1. monoclinic Ir-Pt compound IrPt [C2/m, no. 12], at 8 GPa: r²SCAN DOS within ~0.2 eV of E<sub>F</sub> 1.185 states/eV per atom, average electron speed at the Fermi level 4.141 10⁵ m/s